First-principles data

Q: What does PBEsol give for a (001) film of indium(I) chloride (approx. thickness 9 Å, Ag instead of the outermost In)?
A: The calculated band gap is 2.0 eV.